Within r2SCAN+D3(BJ), CSe (space group Pnma, no. 62) (at 1.5 gigapascals) (remark: doubtful; without LO-TO splitting) is found to have a highest-frequency Γ mode without LO–TO splitting of 1047 cm^-1.

BiGa$_{3}$S$_{2}$Te$_{4}$ (space group R3m, no. 160) was studied in r2SCAN+D3(BJ) (remark: without LO-TO splitting), where its highest-frequency Γ mode without LO–TO splitting equals 260 cm^-1.

Within LDA, C$_{2}$SiZr (space group P3m1, no. 156) (remark: without LO-TO splitting) is found to have a highest-frequency Γ mode without LO–TO splitting of 774 cm^-1.

CsAuS2 (space group P4/mbm) was studied in PET-MAD-S 1.6+D3(BJ) (machine-learned potential) (remark: without LO-TO splitting), where its highest-frequency Γ mode without LO–TO splitting equals 333 cm^-1.